When Y at an interstitial site in c-silicon (charge +2, spin 1/2, about C3v symmetry, nucleus: Si with 4 Si at 2.31 to 2.54 Å and 1 Y at 2.55 Å, 2.55 Å from the atom with the most spin) is calculated with PBEsol on HSE06 geometries (remark: the isotropic part lacks core polarization), the isotropic ²⁹Si hyperfine coupling a is -97.7 MHz and the axial ²⁹Si hyperfine coupling b (A∥ = a + 2b) is -1.87 MHz.